{"compound": "BSO4F", "space_group": "Cc", "method": "GGA-PBE", "formation energy [eV per atom]": -1.72}